Calculated properties

Compound  Space group  System  Method  Near-Fermi-level density of states (DOS, window half-width ≈ 0.4 eV) [states/eV per atom]  Spin polarization near E_F [%]  Largest atomic spin magnetic moment [μ_B]
Fe2Co3PtNi6  Pm  +2% biaxial strain in the (010) plane  r²SCAN  0.840  -64.52  3.054